{"formula": "Cd4SeSTe2", "sg": "Pm, monoclinic", "xc": "MS1", "remark": "doubtful: it includes the strain energy of another functional's geometry", "energy of mixing from Cd2SeTe and Cd2STe in the R3m structure [meV/atom]": 0.194}